Calculated properties

| Crystal | Symmetry | System | Theory | Remark | γ_surf [J m-2] |
|---|---|---|---|---|---|
| monoclinic Cu2SiS3 | Cc | (010) surface, 11.0 Å film | DFT (LDA) | doubtful: it includes the strain energy of another functional's geometry | 0.72 |